Simulation summary

Calculations on rhombohedral Sc5Hf3C8 (R-3m) with r²SCAN+rVV10 (remark: doubtful: it includes the strain energy of another functional's geometry) yield an energy of formation of -0.69 eV per atom.

Calculations on tetragonal FeCo2Al3 (I4/mmm) (I4/mmm site ordering, fraction of unlike pairs = 67%) with hybrid DFT (HSE06) (remark: doubtful: it includes the strain energy of another functional's geometry) yield an energy of formation of -0.28 eV per atom.

With rVV10, we obtain for triclinic PdTe2Br6 (P-1) an energy of formation of -0.57 eV per atom.

With DFT-LDA, we obtain for rhombohedral CsRbO8BrCl (R3m) an energy of formation of -0.79 eV per atom.

With PET-OMat-S (machine-learned potential), we obtain for orthorhombic SrCuNiP2 (F222) (F222-type ordering) an energy of formation of -0.68 eV per atom.

Calculations on tetragonal Sc4CoCu3 (P4/mmm) with vdW-DF2 yield an energy of formation of -0.38 eV per atom.

With DFT (r2SCAN), we obtain for monoclinic PbTi4O9 (C2) an energy of formation of -3.00 eV per atom.

With revTPSS, we obtain for Mg3LaZr2 (P4/mmm) (remark: doubtful: it includes the strain energy of another functional's geometry) an energy of formation of 0.07 eV per atom.

With DFT (PBEsol), we obtain for tetragonal InGa2AlAs4 (I-4) an energy of formation of -0.31 eV per atom.

With DFT (PBEsol), we obtain for tetragonal Cu4S3 (I41/amd) an energy of formation of -0.05 eV per atom.

With OFR2, we obtain for tetragonal Ti4Ru5Al (P4/mmm) (remark: doubtful: it includes the strain energy of another functional's geometry) an energy of formation of -0.79 eV per atom.

With DFT (PBEsol), we obtain for Mg2CoAl (P63/mmc) an energy of formation of -0.06 eV per atom.

Calculations on orthorhombic TaWCu2Rh2 (Imm2) with TM (remark: doubtful: it includes the strain energy of another functional's geometry) yield an energy of formation of 0.04 eV per atom.

With r²SCAN+D3(BJ), we obtain for monoclinic Mo4S6TeSe (Pm) an energy of formation of -0.90 eV per atom.

Calculations on monoclinic BaSrPb2Se4 (P2/m) with MS2 (remark: doubtful: it includes the strain energy of another functional's geometry) yield an energy of formation of -1.32 eV per atom.

With DFT (r2SCAN), we obtain for Cr3AlN2 (P63/mmc) an energy of formation of -0.50 eV per atom.